Task: estimate the PET-OMat-S (machine-learned potential) result for Ti$_{2}$Hf$_{2}$C$_{3}$N (No. 166) (remark: without LO-TO splitting).
Answer: highest phonon wavenumber at q = 0 (without LO–TO splitting) 675 cm⁻¹

Task: estimate the GGA-PBE result for VNb$_{2}$TaO$_{10}$ (No. 81) ((001)-plane biaxial strain: -2.4%) (remark: doubtful).
Answer: CBM effective mass 1.16 m₀

Task: estimate the GGA-PBEsol result for InGaNAs (P3m1) (+3% uniaxial strain along [0001]).
Answer: density of states within about 0.2 eV of the Fermi energy 0.125 states/eV per atom, energy difference ΔE with respect to the unstrained lattice 7.641 meV atom⁻¹ and uniaxial stress (tension positive) 4.513 GPa

Task: estimate the GGA-PBEsol result for FeNi (No. 221).
Answer: density of states within about 0.2 eV of the Fermi energy 1.597 states/eV per atom, average v$_{F}$ 2.603 10⁵ m/s, DOS spin polarization near E$_{F}$ -79.15 %, maximum spin magnetic moment on a single atom 2.725 Bohr magnetons and relative energy E$_{rel}$ (reference: P$\bar{6}$m2 structure) 92.66 meV atom⁻¹
Experimentally, Fe0.5Ni0.5 (alloy, Fm-3m) has an ordered moment of 2.54 μB (single crystal, for Fe, 300 K, disordered, neutron scattering).